First-principles data

Compound  Space group  Method  Result
Ca3LaZn4  P4/mmm  r²SCAN  product of resistivity and electron mean free path along the least favourable axis 29.4 ×10⁻¹⁶ Ω m²; transport spin polarisation -4 %
Sc6CrRh5  Immm  r²SCAN  product of resistivity and electron mean free path along the least favourable axis 32.5 ×10⁻¹⁶ Ω m²